compound	space group	case	theory	remark	result
ZrHfO4	Pc	C incorporated on the O sublattice, polar orthorhombic phase, Hf and Zr in alternate (001) planes, charge +3, spin 1/2, on the O site with 2 Hf and 2 Zr at a mean 2.19 Å, about C1 symmetry, nucleus: Zr with 6 O at 2.06 to 2.19 Å and 1 C at 2.32 Å, 2.32 Å from the atom with the most spin	HSE06	the isotropic part is numerically unsure by about 3 MHz; the isotropic part lacks core polarization	isotropic ⁹¹Zr HFCC -3.18 MHz
B on N's site in free-standing monolayer h-BN	-	-	r²SCAN+rVV10	depends on the cell's size; not checked against measurements	formation energy when neutral (from α-B and N2 gas) 7.26 eV; neutral-state formation energy at the B-rich chemical potential limit 4.57 eV; neutral-state formation energy at the N-rich chemical potential limit 9.95 eV
layered hexagonal (held flat) GaN with In on 33.3% of the cation sites	-	clamped to the wurtzite phase's (0001) plane at -3% biaxial strain, one quasi-random Ga32In16N48 cell	HSE06 on r²SCAN+rVV10 geometries	not checked against measurements	highest occupied level with respect to that of the wurtzite film, using the anions for alignment -0.27 eV; lowest unoccupied level with respect to that of the wurtzite film, using the anions for alignment -0.46 eV
a-SiO2 with an OH site density of 4.1 sites/nm²	-	reaction O-H* + RuO4 → O-RuO3(OH)* at a full inhibitor layer of pivalic acid (bound by tBuCOOH + OH* → C5H9O2* + H2O; 2.8 per nm²), in-plane cell area 1.45 nm², pressure of the gas 10 Pa	transition-state theory on HSE06-D3(BJ)//r²SCAN+rVV10	not checked against measurements; one patch of a glass that a learned potential made; the slab has a lower form; with estimated vibrations	log10 of the surface reaction rate constant relative to the adsorbed state, k in s⁻¹, T = 250 °C -4.0